DFT results

rSCAN run on Pt2NiCuAl12 in P3m1, at 20 GPa finished: D(E) averaged from about 0.4 eV below to about 0.4 eV above E_F = 0.251 states/eV per atom
r²SCAN run on GeInPd2 in C222, no. 21, external pressure of 2.5 GPa finished: D(E) averaged from about 0.2 eV below to about 0.2 eV above E_F = 0.458 states/eV per atom, ⟨v_F⟩ = 6.144 10⁵ m/s
LDA run on CNNbV in P3m1, no. 156, (0001) biaxial strain, ε_∥ = +3%, ε_⊥ = 0 finished: calculated energy gap = 0.00 eV
PBE run on R8 silicon in R-3, no. 148, external pressure of 2.5 GPa finished: cell parameter a = 9.372 Å, unit cell dimension c = 5.600 Å, theoretical density = 2.627 g/cc, average nearest-neighbour interatomic distance = 2.360 Å, shortest Si–X distance (X in the first shell) = 2.360 Å, distance from Si to its farthest first-shell neighbor = 2.419 Å; vs lab value: Si (Fd-3m) at ambient pressure: density 2.33 g/cm³ (bulk)
PBE run on AlO8SbSr4 in C2/m, no. 12 (remark: without LO-TO splitting) finished: highest optical phonon frequency at Γ = 741 cm⁻¹
PBE+U run on Cs2Li4Fe2O5 in P21/c finished: formation energy = -1.69 eV atom⁻¹
r²SCAN run on rutile (titanium dioxide), (001) plane strained biaxially by +1% finished: perpendicular strain ε_⊥ along the (001) normal = -0.609 %
PBE+U run on CoNa2O7V2 in P-421m, no. 113 finished: formation energy = -2.20 eV atom⁻¹
PBE run on BiLi2S4Sb in Pmma, no. 51 finished: formation energy = -0.65 eV atom⁻¹
WC run on SrCaZrTiO6 in F-43m finished: calculated energy gap = 2.33 eV
PBEsol run on Al2GaP3 in Imm2, no. 44 finished: theoretical density = 2.945 g/cc, average nearest-neighbour interatomic distance = 2.362 Å, cell parameter a = 3.864 Å, unit-cell edge length b = 11.59 Å, unit cell dimension c = 5.457 Å, avg. NN distance at the P site (4 neighbors) = 2.365 Å
SevenNet-l3i5 (machine-learned potential) run on LaO6Sn2Sr in R32, no. 155 (remark: without LO-TO splitting) finished: highest optical phonon frequency at Γ = 440 cm⁻¹
LDA run on AlGaN2 in Pmc21, no. 26 (remark: without LO-TO splitting) finished: highest optical phonon frequency at Γ = 731 cm⁻¹
Stillinger-Weber (force field) run on CdS3SeZn3 in Amm2, no. 38 finished: atomic volume = 21.8 Å^3/atom
PBE run on C4CrLa2 in Ibam, no. 72 finished: atomic volume = 15.4 Å^3/atom
PBE run on rhombohedral BTO in R3m, no. 160, -1.5% uniaxial strain parallel to [0001] finished: mean transverse strain ε_trans = 0.141 %